Q: What does DFT-r2SCAN give for the 197Au Mössbauer spectrum of Rb6Au2S (Pnnm)?
A: The quadrupole splitting (QS) at the Au site is 0.23 mm/s, the EFG V_zz (Au) is 2.04 ×10²¹ V/m² and the gold electric field gradient (EFG) asymmetry parameter is 0.53.

Q: What does DFT-r2SCAN give for the 197Au Mössbauer spectrum of Sr8RhPdAu2 (P2/m)?
A: The quadrupole splitting (QS) at the Au site is -0.39 mm/s, the EFG V_zz (Au) is -3.68 ×10²¹ V/m² and the gold electric field gradient (EFG) asymmetry parameter is 0.05.

Task: estimate the DFT-r2SCAN result for the 193Ir Mössbauer spectrum of Mg3IrSi3 (C2/m).
Answer: quadrupole splitting (QS) at the Ir site -3.03 mm/s, EFG V_zz (Ir) -18.5 ×10²¹ V/m² and iridium electric field gradient (EFG) asymmetry parameter 0.61

Q: What does DFT-r2SCAN give for the 197Au Mössbauer spectrum of Sr3Pd3Au (C2/m)?
A: The quadrupole splitting (QS) at the Au site is 2.86 mm/s, the EFG V_zz (Au) is 26.7 ×10²¹ V/m² and the gold electric field gradient (EFG) asymmetry parameter is 0.21.

Q: What does DFT-r2SCAN give for the 193Ir Mössbauer spectrum of Tm3Ir4Ge13 (Pm-3n)?
A: The quadrupole splitting (QS) at the Ir site is 0.67 mm/s, the EFG V_zz (Ir) is 4.36 ×10²¹ V/m² and the iridium electric field gradient (EFG) asymmetry parameter is 0.00.

Task: estimate the r2SCAN+rVV10 result for the 193Ir Mössbauer spectrum of IrI2Br (C2/m).
Answer: quadrupole splitting (QS) at the Ir site 0.70 mm/s, EFG V_zz (Ir) 4.34 ×10²¹ V/m² and iridium electric field gradient (EFG) asymmetry parameter 0.57

Task: estimate the DFT-r2SCAN result for the 193Ir Mössbauer spectrum of BaIr4In2Sn4 (I-42m).
Answer: quadrupole splitting (QS) at the Ir site -1.69 mm/s, EFG V_zz (Ir) -10.7 ×10²¹ V/m² and iridium electric field gradient (EFG) asymmetry parameter 0.38

Task: estimate the DFT-r2SCAN result for the 193Ir Mössbauer spectrum of TiNiIrPt (Pmmm).
Answer: quadrupole splitting (QS) at the Ir site 2.11 mm/s, EFG V_zz (Ir) 12.1 ×10²¹ V/m² and iridium electric field gradient (EFG) asymmetry parameter 0.91

Q: What does DFT-r2SCAN give for the 193Ir Mössbauer spectrum of Sc3IrGa2AlGe2 (Amm2)?
A: The quadrupole splitting (QS) at the Ir site is -0.90 mm/s, the EFG V_zz (Ir) is -5.84 ×10²¹ V/m² and the iridium electric field gradient (EFG) asymmetry parameter is 0.13.

Task: estimate the DFT-r2SCAN result for the 197Au Mössbauer spectrum of BaAgAuF6 (C2).
Answer: quadrupole splitting (QS) at the Au site -1.51 mm/s, EFG V_zz (Au) -14.1 ×10²¹ V/m² and gold electric field gradient (EFG) asymmetry parameter 0.31

Task: estimate the DFT-r2SCAN result for the 193Ir Mössbauer spectrum of VFeIrPt (Pmmm).
Answer: quadrupole splitting (QS) at the Ir site 1.60 mm/s, EFG V_zz (Ir) 9.05 ×10²¹ V/m² and iridium electric field gradient (EFG) asymmetry parameter 0.97

Q: What does DFT-r2SCAN give for the 197Au Mössbauer spectrum of Pd5Au2Al (I4/mmm)?
A: The quadrupole splitting (QS) at the Au site is 0.24 mm/s, the EFG V_zz (Au) is 2.26 ×10²¹ V/m² and the gold electric field gradient (EFG) asymmetry parameter is 0.00.

Task: estimate the DFT-r2SCAN result for the 197Au Mössbauer spectrum of Mg4PdPt2Au (R-3m).
Answer: quadrupole splitting (QS) at the Au site 0.11 mm/s, EFG V_zz (Au) 1.03 ×10²¹ V/m² and gold electric field gradient (EFG) asymmetry parameter 0.00

Task: estimate the DFT-r2SCAN result for the 197Au Mössbauer spectrum of Sc2MgAu (P4/mmm).
Answer: quadrupole splitting (QS) at the Au site -1.53 mm/s, EFG V_zz (Au) -14.5 ×10²¹ V/m² and gold electric field gradient (EFG) asymmetry parameter 0.00

Task: estimate the DFT-r2SCAN result for the 193Ir Mössbauer spectrum of CaIr (P6_3/mmc).
Answer: quadrupole splitting (QS) at the Ir site 3.21 mm/s, EFG V_zz (Ir) 20.8 ×10²¹ V/m² and iridium electric field gradient (EFG) asymmetry parameter 0.00

Q: What does DFT-r2SCAN give for the 193Ir Mössbauer spectrum of TiIrZn2 (Pmmn)?
A: The quadrupole splitting (QS) at the Ir site is -0.85 mm/s, the EFG V_zz (Ir) is -5.21 ×10²¹ V/m² and the iridium electric field gradient (EFG) asymmetry parameter is 0.61.